Q: What does DFT-r2SCAN give for β-tin elemental silicon(001) surface (I41/amd, tetragonal) (12.4 Å film) (remark: doubtful)?
A: The density of states N(E) averaged over approximately EF ± 0.2 eV is 0.390 states/eV per atom.

Q: What does DFT-PBEsol give for the (010) surface of PdIn2 (I4/mmm) (5.5 Å film) (remark: doubtful)?
A: The density of states N(E) averaged over approximately EF ± 0.2 eV is 0.390 states/eV per atom.

Q: What does optB88-vdW give for a sheet of AlSb (R-3m) (2 layers)?
A: The density of states N(E) averaged over approximately EF ± 0.2 eV is 0.450 states/eV per atom.

Task: estimate the DFT-r2SCAN result for rock-salt scandium monoselenide(001) surface (Fm-3m, cubic) (16.2 Å film).
Answer: density of states N(E) averaged over approximately EF ± 0.2 eV 0.608 states/eV per atom

Task: estimate the DFT-PBEsol result for GaTh2(100) surface (I4/mcm, tetragonal) (11.2 Å film) (remark: doubtful).
Answer: density of states N(E) averaged over approximately EF ± 0.2 eV 1.238 states/eV per atom

Q: What does DFT-r2SCAN give for TaRuN (P4/nmm)?
A: The density of states N(E) averaged over approximately EF ± 0.2 eV is 0.597 states/eV per atom.

Q: What does DFT-PBE give for AlGa (R-3m, rhombohedral)?
A: The density of states N(E) averaged over approximately EF ± 0.2 eV is 0.408 states/eV per atom and the Fermi velocity averaged over the Fermi surface is 14.17 10⁵ m/s.

Task: estimate the DFT-PBEsol result for PdPtSi2(010) surface (Pmc21, orthorhombic) (18.0 Å film).
Answer: density of states N(E) averaged over approximately EF ± 0.2 eV 0.423 states/eV per atom

Q: What does rev-vdW-DF2 give for GeSn (P-3m1, trigonal)?
A: The density of states N(E) averaged over approximately EF ± 0.2 eV is 0.233 states/eV per atom and the Fermi velocity averaged over the Fermi surface is 4.493 10⁵ m/s.

Q: What does DFT (LDA) give for fluorite-type cobalt disilicide(110) surface (7.5 Å film)?
A: The density of states N(E) averaged over approximately EF ± 0.2 eV is 0.643 states/eV per atom.

Task: estimate the WC result for a (110)-oriented slab of molybdenum (Mo) (about 9 Å thick).
Answer: density of states N(E) averaged over approximately EF ± 0.2 eV 0.969 states/eV per atom

Task: estimate the DFT-PBE result for CGeSiSn (R3m, rhombohedral).
Answer: density of states N(E) averaged over approximately EF ± 0.2 eV 0.041 states/eV per atom

Task: estimate the DFT-r2SCAN result for FeB-type hafnium monosilicide(100) surface (Pnma, orthorhombic) (6.9 Å film).
Answer: density of states N(E) averaged over approximately EF ± 0.2 eV 0.397 states/eV per atom

Task: estimate the DFT-PBEsol result for the (10-10) face of palladium ditelluride (PdTe2) (P-3m1, trigonal) (7.0 Å film).
Answer: density of states N(E) averaged over approximately EF ± 0.2 eV 0.268 states/eV per atom

Q: What does LDA (VWN) give for a 2D slab of niobium(IV) selenide (NbSe2) (P63/mmc, hexagonal) (3 layers)?
A: The density of states N(E) averaged over approximately EF ± 0.2 eV is 0.870 states/eV per atom.

Q: What does DFT-PBE give for Mn3Sn(0001) surface (P63/mmc, hexagonal) (4.2 Å film)?
A: The density of states N(E) averaged over approximately EF ± 0.2 eV is 1.194 states/eV per atom, the spin polarisation near the Fermi level is 1.28 % and the maximum local spin moment is 3.241 Bohr magnetons.